Simulation summary

## monoclinic MnFe₃Ni₄ [P2/m, No. 10], neutral iron-site vacancy (V_Fe) (next to 3 Fe, 1 Mn and 8 Ni), supercell of 32 atoms
GGA-PBEsol results
remark: doubtful
mean outward relaxation of the nearest neighbours around the defect: -0.033 Å
max. displacement of host atoms: 0.137 Å